Task: estimate the ωB97M(2) with measured sublimation enthalpies result for the reaction Ni(EtCp)2(g) + 5 H2(g) → Ni(s) + 7 C2H4(g) (remark: the same calculation in ωB97M-V missed its lab check).
Answer: change in enthalpy on reaction, ΔH, at 298 K 2.50 eV

Task: estimate the DFT-r2SCAN result for a Ga atom (bonded to 4 O; 3.61 Å from the defect) at interstitial H (charge -1; as a hydroxyl; nearest metals Ga at 2.4 Å, Ga at 2.5 Å, Ga at 2.6 Å, Ga at 2.8 Å and Zn at 3.0 Å) in amorphous Ga-Zn oxide (Ga:Zn = 2:1) (remark: such values missed their lab check; a learned potential made the glass; metals trap two of the electrons; includes a lasting rearrangement of the glass).
Answer: ⁷¹Ga quadrupolar coupling constant C_Q -16.2 MHz and quadrupolar asymmetry parameter ηQ 0.82

Task: estimate the RPBE//rev-vdW-DF2 result for the reaction TiCpCl3* + SiI3* → TiCpCl2* + SiClI3* on Si/Ti-terminated Ti5Si3(0001) (remark: this method puts whole depositions too far uphill; the program warned about an electronic state; an adsorbate's ring lies on the surface, and has nearly left its metal; an adsorbed state has a lower form, perhaps behind a barrier; a pose with a barely broken bond is lower).
Answer: energy change of the surface reaction, each species adsorbed on its own 1.22 eV

Task: estimate the DFT-r2SCAN result for an O atom (bonded to 1 Ga and 3 Zn; 2.58 Å from the defect) at an O vacancy holding two H (charge +2; as one H on metal and a hydroxyl; the missing O was bonded to 1 Ga and 3 Zn; nearest metals Ga at 1.8 Å, Zn at 1.9 Å, Zn at 2.5 Å, Ga at 3.2 Å and Zn at 3.2 Å) in amorphous gallium-zinc oxide (1:5 Ga:Zn) (remark: not checked against measurements; a learned potential made the glass; without the cell's charged background, about 0.2 eV higher per unit of positive charge; with the core hole its sign may differ).
Answer: O 1s XPS binding energy shift (initial-state approximation) referenced to the mean of all O sites in the defect-free film 0.87 eV and defect-induced initial-state shift in the O 1s binding energy of the same atom 0.69 eV

Q: What does DFT-r2SCAN give for Ru substitution for Si at the (011) TB of C54 TiSi2 (one solute atom per 1.13 nm², with a the shortest axis and c the longest) (remark: not checked against measurements; the fracture surfaces are metastable)?
A: The Rice-Wang embrittlement energy per solute atom, signed negative for embrittlers and positive for cohesion enhancers, solute at its lowest-energy site on either fracture surface is -1.00 eV, the W_sep(segregated) − W_sep(clean), solute at the lowest-energy site on either fracture surface is -0.14 J m-2 and the surface binding energy of the solute with respect to a substitutional site in bulk TiSi2, most stable site on either fracture surface, negative for binding is -1.61 eV.

Q: What does DFT-r2SCAN give for monoclinic HfO2 (-111) twin boundary, Si on Hf site (substituting on the most compressed Hf site, charge 0, one solute atom per 1.32 nm²) (remark: not checked against measurements)?
A: The energy change on moving the solute from a substitutional site in bulk HfO2 to the segregation site is -0.65 eV.

Q: What does HSE06 on r2SCAN geometries give for an O atom (bonded to 1 In and 3 Zn; 3.17 Å from the defect) at an O vacancy (charge 0; the missing O was bonded to 1 In, 1 Ga and 1 Zn; nearest metals Ga at 1.7 Å, Zn at 1.9 Å, In at 2.4 Å, Zn at 3.0 Å and Zn at 3.5 Å) in amorphous InGaZnO_x (In/Ga/Zn molar ratio 4/2/3) (remark: such values missed their lab check; a learned potential made the glass)?
A: The nuclear quadrupole coupling constant C_Q of ¹⁷O is -1.61 MHz.

Q: What does PBEsol on r2SCAN geometries give for Ir diffusion via vacancies in Au in #225 (on Au's site, paired with a vacancy of Au) (remark: not checked against measurements)?
A: The migration barrier in all three dimensions is 1.72 eV, the highest saddle-point energy for solute jumps, relative to the most stable solute–vacancy pair is 1.72 eV and the solute–vacancy binding energy (positive = attractive) is 0.01 eV.

Task: estimate the DFT-r2SCAN result for P substituting for Al at the coincidence interface of Al3Sc(111) with N-terminated wurtzite AlN(000-1) (substituting on the most open Al site, one solute atom per 1.16 nm², matched at 4:13 surface cells, rotated by 13.9°, AlN strained by 3.2% and 3.2%) (remark: not checked against measurements; an idealized interface, with no sites tried inside the AlN; the solute relaxes over 1 Å off that site).
Answer: energy change on moving the solute from a substitutional site in bulk Al3Sc to the segregation site -0.88 eV

Q: What does DFT-r2SCAN give for an O atom (bonded to 2 In and 3 Zn; to 2 In and 2 Zn without the defect; 2.80 Å from the defect) at interstitial H (charge -1; as a hydroxyl; nearest metals In at 2.4 Å, In at 2.5 Å, Zn at 2.6 Å, Zn at 2.8 Å and In at 3.0 Å) in amorphous indium-zinc oxide (1:3 In:Zn) (remark: not checked against measurements; a learned potential made the glass; it may ionize in a larger cell; metals trap two of the electrons, and in HSE06 such forms are almost never as stable as charge +1; without the cell's charged background, about 0.2 eV higher per unit of positive charge; with the core hole its sign may differ)?
A: The O 1s XPS binding energy shift (initial-state approximation) referenced to the mean of all O sites in the defect-free film is -0.23 eV and the defect-induced initial-state shift in the O 1s binding energy of the same atom is -0.01 eV.

Q: What does DFT-r2SCAN give for an In atom (bonded to 6 O; 3.63 Å from the defect) at interstitial H (charge -1; as H on metal; nearest metals Ga at 1.6 Å, Ga at 2.3 Å, Ga at 2.4 Å, Ga at 2.8 Å and Ga at 3.0 Å) in amorphous indium-gallium oxide (1:5 In:Ga) (remark: not checked against measurements; a learned potential made the glass; usually not the lowest form at this charge; without the cell's charged background, about 0.2 eV higher per unit of positive charge; with the core hole its sign may differ)?
A: The In 1s XPS binding energy shift (initial-state approximation) referenced to the mean of all In sites in the defect-free film is -0.20 eV and the defect-induced initial-state shift in the In 1s binding energy of the same atom is -0.06 eV.

Task: estimate the optB88-vdW//rev-vdW-DF2 result for the reaction N2H4* → NH2NH* + H* on Ir(111) precovered with 1.9 hfac per nm² (1.61 nm² cell, hfac: hexafluoroacetylacetonate) (remark: not checked against measurements).
Answer: energy change of the surface reaction, each species adsorbed on its own 0.13 eV

Task: estimate the rev-vdW-DF2 on r2SCAN+rVV10 geometries result for the reaction B-N + HBr → B-Br + H-N of one molecule with one B-N bond in amorphous SiBCN network in which 8% of the atoms are hydrogen (simulation cell Si28B24N54C8H10) (at one 1.43 Å bond picked as typical, with the attacked B bonded to 2 N and 1 C, and the leaving N to 2 B and 1 Si at angles of 107° and 120° to the bond) (remark: not checked against measurements; the glass is a bond-switching model; this glass's gap and easiest reactions may be those of defects).
Answer: pre-reactive complex energy relative to the separated reactants (free molecule and empty glass) -0.77 eV

Q: What does DD-r2SCAN give for a Sb substitutional on N in AlN (net spin 1 μB at charge +1 and 0 μB at charge 0) (remark: the carrier changes its orbital on the way; such barriers missed their lab check, and real ones can be far lower)?
A: The non-radiative hole-capture barrier by Marcus theory, starting from charge state 0 is 0.90 eV.

Q: What does r2SCAN+rVV10 give for the etch step (*Ge)2(*GeH)Ge• + FNO(g) → (*Ge)2(*GeH)GeF + NO(g) (the dangling bond taking F from FNO) on H/Ge(100)-(2×1) with H-Ge-Ge-H dimers (1.28 nm² cell)?
A: The ΔZPE of reaction (isolated reactants to isolated products) is -0.02 eV.

Task: estimate the ωB97M-V//ωB97X-D3(BJ) result for GeH4 oxidative addition at the iridium center of Ir(acac)(CO)2 yielding IrH(GeH3)(acac)(CO)2 in the gas phase (acac: acetylacetonate).
Answer: Eckart transmission coefficient for the highest-energy transition state at 100 °C 1, Eckart transmission coefficient for the highest-energy transition state at 200 °C 1, Eckart transmission coefficient for the highest-energy transition state at 300 °C 1 and Eckart transmission coefficient for the highest-energy transition state at 400 °C 1

Q: What does rev-vdW-DF2//r2SCAN+rVV10 give for the etch step (*O)SiF3 + Cl(g) → *O• + SiClF3(g) (Cl• breaking the last Si-O back bond, from the Si side; once the site has reacted with 2 HF) on amorphous SiO2 film surface carrying 4.1 fluorine atoms per nm² (at a site where one Si atom starts bonded to F at 1.56, F at 1.57, F at 1.57, O at 1.60 Å, 1.45 nm² cell) (remark: r2SCAN+rVV10 missed its lab check on barriers; one patch of a glass that a learned potential made; one site of one small amorphous model; semilocal DFT tends to lower or remove radicals' barriers; the surface is metastable, as it has a lower form; without the halogen atom's spin-orbit coupling)?
A: The transition state energy with respect to the separated reactants is 1.04 eV.

Q: What does RPBE//rev-vdW-DF2 give for *SiH3CH3 decomposition to *CH3 + *SiH3 over the Si-terminated (10-12) facet of NbSi2 already covered by 5.2 I adatoms per nm² (1.53 nm² cell) (remark: the surface itself rearranges; an adsorbed state may be short-lived; the layer rearranges into a higher form than its reference, and a lower one may exist; a lower path, on which other bonds change too, may exist; the reactant is unbound in this method, so this means little)?
A: The energy barrier for the surface reaction from the adsorbed initial state is 2.28 eV.

Q: What does ωB97M-V/SMD//B3LYP-D4 give for the aqueous oxidation of the Si-H bond of SiF3-H by peracetic acid with HF (3 further explicit waters, etchant at 1 mol/L, its parts already together, multistep oxidation) (remark: this method missed its lab check)?
A: The gas-phase electronic term ΔE‡_gas of the Gibbs energy of activation at 25 °C is 113.8 kJ/mol, the continuum solvation contribution to ΔG‡ at 25 °C is -38.9 kJ/mol, the zero-point correction to the Gibbs free energy barrier at 25 °C is -4.5 kJ/mol, the thermal enthalpy contribution to ΔG‡ at 25 °C is -3.3 kJ/mol and the entropic component of the activation free energy (−TΔS, 25 °C) is 7.7 kJ/mol.

Task: estimate the transition-state theory on RPBE//r2SCAN+rVV10 result for the reaction O-Ta(NtBu)(NEt2)2* + H2O → O-Ta(NtBu)(NEt2)(OH)* + HNEt2 (co-reactant's ligand exchange; following O-H* + Ta(NtBu)(NEt2)3 → O-Ta(NtBu)(NEt2)2* + HNEt2; the grafted Ta is bonded to one O of the surface) on amorphous Ta2O5 with 4.7 OH per nm² (1.27 nm² cell) (remark: r2SCAN+rVV10 missed its lab check on barriers; one patch of a glass that a learned potential made; the starting surface has a lower form).
Answer: log10 of the rate in s⁻¹ per unoccupied site for gas-phase reactant at 1 Torr crossing the barrier at 300 °C 2.9, log10 of the rate in s⁻¹ per unoccupied site for gas-phase reactant at 1 Torr crossing the barrier at 400 °C 2.8, log₁₀ of the first-order rate constant for reaction from the adsorbed state, in s⁻¹, at 100 °C 10.6, log₁₀ of the first-order rate constant for reaction from the adsorbed state, in s⁻¹, at 200 °C 11.1, log₁₀ of the first-order rate constant for reaction from the adsorbed state, in s⁻¹, at 300 °C 11.5 and log₁₀ of the first-order rate constant for reaction from the adsorbed state, in s⁻¹, at 400 °C 11.7

Q: What does RPBE//rev-vdW-DF2 give for the reaction Hf(NH2)Br* + H* → Hf(NH2)* + HBr* on Hf/N-terminated HfN(100) (remark: freeing the products takes more than this barrier; the path's real top is probably higher; probably too high; only an estimate, as no saddle converged; a reactant or product has no intact minimum)?
A: The energy barrier measured from the isolated adsorbed reactants is 3.52 eV.

Task: estimate the r2SCAN+rVV10 result for the band of the twist of NH2 bonded to Hf and Si (mixed with the wag of NH2 bonded to Hf and Si; rock of CH3 bonded to N; one mode per cell) at the reacting site after the step N-H* + Hf(NMe2)4 → N-Hf(NMe2)3* + HNMe2 on (10-10)-oriented β-Si3N4 with 4.5 NH2 and 4.5 NH surface species per nm² (1.3 nm² cell) (remark: the product may have lower forms).
Answer: proportion of the band due to the named motion 45 %

Task: estimate the DFT-r2SCAN result for interstitial F in Nb2N in P-31m (another low site, F next to 6 Nb and 8 N, 2.18 Å from the nearest ideal Nb site).
Answer: F LVM energy (lowest of 3 modes, fixed host) 17 meV, F LVM energy (middle of 3 modes, fixed host) 17 meV and highest of the three localised-mode energies of fluorine (frozen host) 43 meV

Task: estimate the r2SCAN+rVV10 result for CF4 adsorbed on bare InP(110) (coverage 0.68 per nm², intact) (remark: this method missed its lab check).
Answer: Ead (negative values indicate attraction to the surface) -0.25 eV